Computed values

crystal, symmetry, case, functional, remark, result
SrCaCo2O5, "Pmmm, orthorhombic", "(001) biaxial strain, ε = -2.4%", LDA+U, -, density of electronic states g(E) within roughly 0.2 eV on either side of the Fermi level 0.135 states/eV per atom; spin polarization ratio near the Fermi energy -46.30 %; max. atomic spin moment ms 2.581 μ_B
TiWAg2S4, "P3m1, trigonal", at 1 GPa, GGA-PBEsol, -, density of electronic states g(E) within roughly 0.2 eV on either side of the Fermi level 0.415 states/eV per atom; spin polarization ratio near the Fermi energy 5.89 %; max. atomic spin moment ms 0.148 μ_B
RuO2, "P4_2/mnm, tetragonal", -, WC, -, density of electronic states g(E) within roughly 0.2 eV on either side of the Fermi level 0.558 states/eV per atom
ordered TiTa0.5Nb0.5N2, "P2/m, monoclinic", -, GGA-PBE, -, density of electronic states g(E) within roughly 0.2 eV on either side of the Fermi level 0.444 states/eV per atom
Cu3Ag3Sn2, "Pmm2, orthorhombic", "(001) biaxial strain, ε = +2%", GGA-PBEsol, -, density of electronic states g(E) within roughly 0.2 eV on either side of the Fermi level 0.260 states/eV per atom; mean biaxial stress (tension positive) 2.232 GPa
Mo2PtNi, "Pmmm, orthorhombic", -, LDA, -, density of electronic states g(E) within roughly 0.2 eV on either side of the Fermi level 0.799 states/eV per atom; average band velocity magnitude at EF 3.648 10⁵ m/s
ScVSi2, "Pmma, orthorhombic", at 7.5 GPa, GGA-PBEsol, -, density of electronic states g(E) within roughly 0.2 eV on either side of the Fermi level 0.887 states/eV per atom
PtCuAl, F-43m, -, GGA-PBEsol, -, density of electronic states g(E) within roughly 0.2 eV on either side of the Fermi level 0.397 states/eV per atom; average band velocity magnitude at EF 9.186 10⁵ m/s
fcc VH2, -, -, PW91, "doubtful: the average over energy may be far from the value at the Fermi level itself, and can even change the other way", density of electronic states g(E) within roughly 0.2 eV on either side of the Fermi level 0.479 states/eV per atom
Sb2S2Te, "I4/mmm, tetragonal", at 6 GPa, PBE+D3(BJ), doubtful, density of electronic states g(E) within roughly 0.2 eV on either side of the Fermi level 0.104 states/eV per atom
VNbO4, "Cmmm, orthorhombic", "under uniaxial strain of -3% in the [100] direction, other dimensions fixed", GGA-PBEsol, -, density of electronic states g(E) within roughly 0.2 eV on either side of the Fermi level 0.629 states/eV per atom; spin polarization ratio near the Fermi energy 84.25 %; max. atomic spin moment ms 1.476 μ_B; strain energy per atom 17.82 meV/atom; longitudinal stress in uniaxial tension (+) or compression (−) -17.17 GPa
Ti4CN, "I-4m2, tetragonal", -, revTPSS, -, density of electronic states g(E) within roughly 0.2 eV on either side of the Fermi level 0.509 states/eV per atom
InBP2, R3m, on the lattice of GaBP2, PBE+D3(BJ), -, density of electronic states g(E) within roughly 0.2 eV on either side of the Fermi level 0.099 states/eV per atom
ScNbGe2F6, "Amm2, orthorhombic", -, rVV10, doubtful, density of electronic states g(E) within roughly 0.2 eV on either side of the Fermi level 0.285 states/eV per atom
NiS, P63/mmc, on the lattice of NiSe, r²SCAN, doubtful, density of electronic states g(E) within roughly 0.2 eV on either side of the Fermi level 0.797 states/eV per atom
HfTa2NbC4, "R3m, rhombohedral", -, GGA-PBEsol, -, density of electronic states g(E) within roughly 0.2 eV on either side of the Fermi level 0.290 states/eV per atom
NbMoN2, "P-3m1, trigonal", at 5 GPa, LDA, -, density of electronic states g(E) within roughly 0.2 eV on either side of the Fermi level 0.347 states/eV per atom
MoAlN2, P4/mmm, on the lattice of MoVN2, GGA-PBE, doubtful, density of electronic states g(E) within roughly 0.2 eV on either side of the Fermi level 0.516 states/eV per atom
Sb2B3As5, "Fmm2, orthorhombic", at 0.5 GPa, LDA, -, density of electronic states g(E) within roughly 0.2 eV on either side of the Fermi level 0.414 states/eV per atom
eta-AuSn4, "Ccce, orthorhombic", -, PBEsol+D3(BJ), -, density of electronic states g(E) within roughly 0.2 eV on either side of the Fermi level 0.445 states/eV per atom
hexagonal Pd2Ge, P-62m, -, WC, -, density of electronic states g(E) within roughly 0.2 eV on either side of the Fermi level 0.236 states/eV per atom
Ag3Cu3SnSb, "Pmm2, orthorhombic", "(001) biaxial strain, ε = +1%", GGA-PBE, -, density of electronic states g(E) within roughly 0.2 eV on either side of the Fermi level 0.216 states/eV per atom
VPtS2Se2, "C2/m, monoclinic", -, PBE+D3(BJ), -, density of electronic states g(E) within roughly 0.2 eV on either side of the Fermi level 0.382 states/eV per atom; spin polarization ratio near the Fermi energy 63.56 %; max. atomic spin moment ms 1.102 μ_B
ordered Ga1.5Al0.5AsBi, "Pm, monoclinic", "(001) plane strained biaxially by +2%, remaining dimensions unchanged", GGA-PBEsol, -, density of electronic states g(E) within roughly 0.2 eV on either side of the Fermi level 0.090 states/eV per atom